Computed values

| compound | symmetry | method | remark | result |
|---|---|---|---|---|
| LuKP₂O₇ | P2₁/c, #14 | HSE06 hybrid DFT | - | calculated smallest direct band-gap energy Eg,dir 7.02 eV; calculated band gap in the presence of spin-orbit coupling 6.89 eV |
| beta-VAgO₃ | Cm, #8 | GW (G₀W₀@r²SCAN) | - | calculated smallest direct band-gap energy Eg,dir 2.77 eV; Z_VBM 0.71; CBM quasiparticle weight Z 0.70; calculated band gap in the presence of spin-orbit coupling 2.73 eV; calculated minimum vertical band gap in the presence of SOC 2.75 eV |
| C₉H₁₀AgNO₂ | P2₁, #4 | HSE06 hybrid DFT | - | calculated smallest direct band-gap energy Eg,dir 4.86 eV; calculated band gap in the presence of spin-orbit coupling 4.78 eV |
| Sn₂RhCoTa₂ | Pm, #6 | r2SCAN meta-GGA | - | calculated smallest direct band-gap energy Eg,dir 1.09 eV; calculated band gap in the presence of spin-orbit coupling 0.98 eV |
| NdCuSe2 | P21/c | HSE06 hybrid DFT | 4f levels left out | calculated smallest direct band-gap energy Eg,dir 1.61 eV |
| RbSiSe₃ | P-1, #2 | HSE06 hybrid DFT | - | calculated smallest direct band-gap energy Eg,dir 2.55 eV; calculated band gap in the presence of spin-orbit coupling 2.35 eV |
| BeAg₂SiO₄ | Pca2₁, #29 | HSE06 hybrid DFT | - | calculated smallest direct band-gap energy Eg,dir 2.32 eV; calculated band gap in the presence of spin-orbit coupling 2.29 eV |
| Ba₇H₁₂At₂ | P-6, #174 | HSE06 hybrid DFT | - | calculated smallest direct band-gap energy Eg,dir 4.08 eV; calculated band gap in the presence of spin-orbit coupling 3.57 eV; calculated minimum vertical band gap in the presence of SOC 3.75 eV |